- melt-quenched amorphous InGaZnO4 (quench rate 3 K/ps), hydroxyl's H at interstitial H (charge -1; with two electrons trapped on metals): r²SCAN (remark: such values missed their lab check, which had only other elements; a learned potential made the glass; some sites may ionize in a larger cell; some sites aren't minima in HSE06; most sites include a lasting rearrangement of the glass; most sites are probably less stable than at charge +1) absolute ²H quadrupole coupling constant C_Q, averaged over the 4 sites where the attached O is coordinated by 1 In and 1 Zn 0.276 MHz